First-principles data

* NbP (I41md, tetragonal), under biaxial strain of +2.25% in the (001) plane, other dimensions fixed: PBE0 (remark: doubtful: the step to a band edge, which was taken from another method's bands, may not hold here) calculated min. direct gap 0.663 eV
* ZrMo2ReS8 (P3m1), -2.4% biaxial strain in the (0001) plane: GFN1-xTB (tight binding) (remark: doubtful: it relaxed to a cell whose proportions differ from the given one's by over 8%) density of states within about 0.4 eV of the Fermi energy 0.263 states/eV per atom, elastic strain energy 13.12 meV/atom, average in-plane stress (σxx + σyy)/2 (tensile > 0) -4.863 GPa
* Pd5PtSi3 (Amm2, orthorhombic), +2.25% strain along the [001] axis, no transverse cell relaxation: PBE density of states within about 0.2 eV of the Fermi energy 0.210 states/eV per atom, elastic strain energy 4.827 meV/atom, uniaxial stress (tension positive) 4.574 GPa
* cuprite Cu2O, ε_biax = -0.75% in the (001) plane: PBEsol wavenumber of the lowest-lying optical phonon at the Brillouin zone centre (negative if imaginary) 64.33 1/cm
* Si2GeSn (P3m1), -2.25% uniaxial strain along [1-100]: WC (remark: without LO-TO splitting) highest Γ-point phonon frequency 448 1/cm
* ordered Cd0.5Zn0.5S (P3m1, trigonal), uniaxially strained by -1.2% along [1-100]: Stillinger-Weber (force field) V/N 22 A^3/atom
* CaCdCl4, free-standing 2D crystal, +3% in-plane uniaxial strain perpendicular to the shortest lattice vector, other dimensions fixed: r2SCAN electron affinity 3.8 eV
* MoS4Se2W2, free-standing 2D crystal: RPBE (remark: doubtful) ionization energy 5.7 eV
* Co4Fe5Ni (P4/mmm, tetragonal): PBEsol V/N 11 A^3/atom
* ordered W0.25Mo0.75S2 (Imm2, orthorhombic), ε_biax = -0.8% in the (010) plane: GFN1-xTB (tight binding) (remark: doubtful: it relaxed to a cell whose proportions differ from the given one's by over 8%) electron effective mass m* 0.87 m0
* AlCu2Ni (P2/m, monoclinic), ε_biax = +2.4% in the (010) plane: optB88-vdW calculated energy band gap 0.0 eV
* In2Cr2Ga2O9 (Pbam): PBE+U formation energy -2.0 eV/atom
* S2Sn (I-42d, tetragonal): r2SCAN+D3(BJ) formation energy -0.5 eV/atom [experiment: S2Sn (P-3m1): formation enthalpy -167.4 kJ/mol (298 K)]
* Al8ErMn4 (I4/mmm, tetragonal): PBE lattice constant a 8.813 angstrom, cell parameter along the c axis 5.021 angstrom [experiment: a = 8.892, c = 5.117 Å (CeMn4Al8 type)]
* Ge3Si (Cm): Tersoff (force field) V/N 22 A^3/atom
* InSe (P63/mmc): PBEsol lattice constant a 3.962 angstrom, cell parameter along the c axis 7.208 angstrom, theoretical density 6.569 g/cm³, average nearest-neighbour interatomic distance 2.912 angstrom [experiment: InSe (phase not stated): density 5.55 g/cm³]